Simulation summary

* reaction As(NH₂)(g) → As(g) + NH₂(g): B2GP-PLYP-D3(BJ)//ωB97X-D3(BJ) (remark: not checked against measurements; a ground state's spin is unsure) bond dissociation energy at 0 K 2.58 eV
* gas-phase dissociation TiF3(NMe2) → TiF3 + NMe2: B2GP-PLYP-D3(BJ)//ωB97X-D3(BJ) (remark: not checked against measurements) bond dissociation energy at 0 K 3.30 eV
* gas-phase dissociation tBuNH2 → NHtBu + H, parent molecule: tert-butylamine: PBE0-D3(BJ)//ωB97X-D3(BJ) (remark: not checked against measurements) bond dissociation energy at 0 K 4.11 eV
* TaF₃(NH₂) → TaF₂(NH₂) + F (gas phase): CCSD(T)//ωB97X-D3(BJ) (remark: not checked against measurements) bond dissociation energy at 0 K 5.67 eV
* gas-phase dissociation RuMeF2 → RuF2 + CH3: ωB97M-V//ωB97X-D3(BJ) (remark: not checked against measurements) bond dissociation energy at 0 K 1.98 eV
* BCl(PH₃) → B(PH₃) + Cl (gas phase): B2GP-PLYP-D3(BJ)//ωB97X-D3(BJ) (remark: not checked against measurements; a ground state's spin is unsure; the neutral has a lower form) bond dissociation energy at 0 K 4.77 eV
* AsF₂Br → AsF₂ + Br (gas phase): r2SCAN-D4//ωB97X-D3(BJ) (remark: not checked against measurements) bond dissociation energy at 0 K 2.96 eV
* gas-phase dissociation RhCp(CO)(PF3) → RhCp(PF3) + CO: PBE0-D3(BJ)//ωB97X-D3(BJ) (remark: not checked against measurements; a ground state's spin is unsure) bond dissociation energy at 0 K 2.55 eV
* the gas-phase dissociation PhCHO → C7H5O (SMILES O=[C]c1ccccc1) + H, parent molecule: benzaldehyde: PBE0-D3(BJ)//ωB97X-D3(BJ) (remark: not checked against measurements) bond dissociation energy at 0 K 3.73 eV
* the gas-phase dissociation Mo(CO)3(PF3) → Mo(CO)2(PF3) + CO: r2SCAN-D4//ωB97X-D3(BJ) (remark: not checked against measurements) bond dissociation energy at 0 K 1.75 eV
* the gas-phase dissociation SO2Br2 → SO2Br + Br: PBE0-D3(BJ)//ωB97X-D3(BJ) (remark: not checked against measurements) bond dissociation energy at 0 K 1.87 eV
* the gas-phase dissociation IrMeF2 → IrF2 + CH3: r2SCAN-D4//ωB97X-D3(BJ) (remark: not checked against measurements) bond dissociation energy at 0 K 2.79 eV